Computed values

Q: What does HSE06 give for KNa2TiF6 (P1, #1)?
A: The highest Ti on-site moment magnitude within atom-centered spheres is 0.72 μ_B.

Task: estimate the r2SCAN result for Pd7Cu4In (P-1).
Answer: bulk resistivity times mean free path along the axis where the product is largest 18.7 ×10⁻¹⁶ Ω m²

Q: What does r2SCAN give for Ca3Cu2Zn7 (R-3m, #166)?
A: The Im ε_inter at ħω = 0.5 eV is 119, the Im ε_inter at ħω = 0.75 eV is 56, the Im ε_inter at ħω = 1 eV is 39, the Im ε_inter at ħω = 1.25 eV is 28, the Im ε_inter at ħω = 1.5 eV is 21 and the Im ε_inter at ħω = 2 eV is 8.5.

Q: What does r2SCAN give for Zr5NbPd4 (P4/mmm)?
A: The E_f is -0.5 eV/atom.

Task: estimate the r2SCAN result for MnRhCu14 (Amm2, #38).
Answer: magnetization M 0.0 μ_B/atom

Q: What does r2SCAN give for ordered Mg0.75Hg0.25O (Pmn21, #31)?
A: The average electron effective mass is 0.34 m_0.

Q: What does r2SCAN give for Cr2Pt5Al (Pbam, #55)?
A: The Js is 0.71 T and the electron spin polarisation at εF is 83 %.

Task: estimate the r2SCAN result for Nd3Ni6Ga2 (Im-3m, #229).
Answer: ⟨V_Bader⟩(Nd) 20.6 Å³, ⟨V_Bader⟩(Ni) 14.3 Å³ and ⟨V_Bader⟩(Ga) 16.9 Å³

Q: What does r2SCAN give for MgZrAuIn (Pmmm)?
A: The dNN(Mg–Au) is 2.99 Å and the dNN(Zr–In) is 2.99 Å.

Task: estimate the r2SCAN result for Nb6CoAs2 (P-62m).
Answer: average interband contribution to Im(ε) in the 800–2500 nm range 51

Q: What does r2SCAN give for MgPd4Sb (C2/m)?
A: The E_f is -0.5 eV/atom.

Task: estimate the r2SCAN result for Ti2MnRh9 (P4/mmm, #123).
Answer: ⟨V_Bader⟩(Ti) 8.8 Å³, ⟨V_Bader⟩(Mn) 9.9 Å³ and ⟨V_Bader⟩(Rh) 15.4 Å³

Task: estimate the r2SCAN result for LiCr2N3 (Cmcm, #63).
Answer: E_f -0.7 eV/atom

Task: estimate the r2SCAN+rVV10 result for CsBeI3 (C2/m, #12).
Answer: dNN(Be–I) 2.38 Å and dNN(Cs–I) 3.88 Å

Task: estimate the r2SCAN+rVV10 result for CrZr3Te8 (R-3m, #166).
Answer: E_f -0.9 eV/atom

Task: estimate the r2SCAN+rVV10 shifted to the HSE06 gap result for Li4Sc3NpTe8 (R-3m, #166).
Answer: calculated absorption onset relative to the band gap 0.22 eV, lowest photon energy with direct absorption coefficient α_dir ≥ 10 μm⁻¹ 1.76 eV, α_dir(589 nm) 14 per μm and maximum theoretical PV efficiency for a 0.5-micrometer-thick absorber (direct absorption only) 25.6 %